{"formula": "(111)-oriented polar orthorhombic Hf0.5Zr0.5O2 (space group Pca2_1) between short-circuited (0001)-oriented ruthenium electrodes", "case": "6 cation planes thick, ordered alloy, hcp Ru strained to fit the film, abrupt single-domain model, polarization counted from cubic fluorite, with Al in place of all the outermost cations and 1/2 O removed for each outermost cation at its top interface", "xc": "RPBE on r2SCAN+rVV10 geometries", "remark": "not checked against measurements", "difference in average electron barrier height of the two interfaces (polarization up minus down) [eV]": -0.13, "energy asymmetry between the polar states, E(Pup) − E(P_down) [J m⁻²]": 0.09}
{"formula": "perovskite SrTiO3 with 1 Ba for Sr in 4 formula units", "case": "(001) film at +3% biaxial strain, space group Pmm2", "xc": "r2SCAN+rVV10", "remark": "not checked against measurements; for one orientation of the dopants; its symmetry isn't settled", "average distance from Ba to its bonded neighbors [Å]": 2.830, "shortest Ba bond length [Å]": 2.753, "effective number of nearest neighbors around Ba": 11.8, "largest barium shift from the ideal position [Å]": 0.13, "average distance from Sr to its bonded neighbors [Å]": 2.779, "shortest Sr bond length [Å]": 2.619}
{"formula": "otherwise hydrogen-saturated 2×1 silicon (001) surface", "case": "band of the Si-H stretch of SiH bonded to Ge and two Si (one mode per cell) at the reacting site after the step GeH4(g) → GeH3* + H* (at the two atoms of one dimer (bare Si and bare Ge)), in-plane cell area of 2.4 nm²", "xc": "r2SCAN+rVV10", "remark": "not checked against measurements; this method's intensities are noisy on Si and Ge, and weak ones by twofold or more; the product may have lower forms", "IR band intensity per simulation cell (electric field along the surface normal) [km/mol]": 20}
{"formula": "zb-ZnO:Li,B with Li on 16.7% and B on 16.7% of cation sites", "case": "σ = 0, single SQS configuration, Zn32Li8B8O48", "xc": "r2SCAN", "remark": "not checked against measurements", "cell length a [Å]": 4.407}
{"formula": "single Pd atom on freestanding 1H-phase WSe2 monolayer with both Se atoms removed from each of two neighbouring columns", "xc": "r2SCAN+rVV10", "remark": "not checked against measurements; leaving the opening costs more", "ΔE‡ for passage through the sheet, relative to the landing site [eV]": 1.40}
{"formula": "α-cristobalite SiO2(101) with 4.9 single silanols per nm²", "case": "reaction O-Hf(OMe)3* + H2O → O-Hf(OH)(OMe)2* + MeOH (co-reactant's ligand exchange; following O-H* + Hf(OMe)4 → O-Hf(OMe)3* + MeOH; the grafted Hf is bonded to one O and one OH of the surface), 1.63 nm² cell", "xc": "ωB97M-V//r2SCAN+rVV10", "remark": "not checked against measurements", "adsorption energy before reaction, E(adsorbed) − E(separated) [eV]": -0.89, "ΔE_rxn from the separated reactants to the separated products [eV]": 0.03, "reaction energy to the adsorbed product state, referenced to the separated reactants, before desorption [eV]": -0.81, "energy required to desorb the gaseous product [eV]": 0.84}
{"formula": "bare Ru(0001) slab", "case": "reaction Hf(NEtMe)4 → C12H31HfN4* + H* (by C-H scission; Hf(NEtMe)4 = tetrakis(ethylmethylamido)hafnium) at a full inhibitor layer of butanethiol (bound by BuSH → C4H9S* + ½ H2; 5.7 per nm²), 1.57 nm² surface unit cell, gas-phase pressure of 10 Pa", "xc": "transition-state theory on r2SCAN+rVV10", "remark": "not checked against measurements; from a constrained structure, not a true saddle; the final products' energy is unknown; with estimated vibrations", "base-10 logarithm of the per-site net rate in s⁻¹ at 150 °C, assuming no competing reactions": -66.8, "base-10 logarithm of the per-site net rate in s⁻¹ at 250 °C, assuming no competing reactions": -55.3, "base-10 logarithm of the per-site net rate in s⁻¹ at 350 °C, assuming no competing reactions": -47.5}
{"formula": "bcc W(001)/C/bcc W(001) junction with 8.3 C atoms per nm²", "case": "written bottom/top, parallel close-packed rows", "xc": "r2SCAN", "remark": "an idealized interface", "Bader charge of interlayer C, averaged over atoms [e]": -1.69, "shortest C-W contact [Å]": 2.01}
{"formula": "ordered Hf0.5Zr0.5O2", "sg": "Pc", "case": "oxygen monovacancy (VO), polar orthorhombic phase, Hf and Zr in alternate (001) planes, charge +1, spin 1/2, on the O site with 1 Hf and 2 Zr at a mean 2.11 Å, about C1 symmetry, nucleus: O with 2 Hf at 2.05 to 2.14 Å and 1 Zr at 2.13 Å, 3.21 Å from the atom with the most spin", "xc": "r2SCAN on HSE06 geometries", "¹⁷O quadrupole coupling constant [MHz]": 1.17, "site spin magnetisation (Voronoi-cell integration) [electrons]": 0.047}
{"formula": "ring-closed CH(SiH3)CHCHCHCH adsorbed on the silicon-terminated (110) face of Mo3Si", "xc": "rev-vdW-DF2", "zero-point energy change on adsorption (ΔZPE) [eV]": -0.02, "net QTAIM charge on the adsorbate [e]": -0.94, "ΔΦ_ads at an area of 1.35 nm² per adsorbate [eV]": -0.38, "harmonic ν_max of the adsorbate [cm⁻¹]": 3109}
{"formula": "aqueous cleavage of the Ga-N bond of Ga(OH)2(H2O)-NHGa(OH)2(H2O) (a cluster model of GaN) by oxalic acid", "case": "with 3 extra explicit water molecules and 1 M etchant, route where the new group first attaches to the metal", "xc": "ωB97M-V/SMD//B3LYP-D4", "remark": "this method missed its lab check; no saddle was found, so a constrained structure stands in for it; includes the metal's uptake of water; the metal may hold too few waters; forms with a further bridge, which can be much lower, were left out", "third-step (Ga–N bond scission) transition-state electronic energy relative to the reactants at infinite separation [kJ/mol]": -75.1}
{"formula": "gas-phase reaction RhH(PF3)4 → Rh(PF3)4 + H", "xc": "ωB97M-V//PBE0-D3(BJ)", "remark": "not checked against measurements", "reaction enthalpy at 298 K [kJ/mol]": 321.2}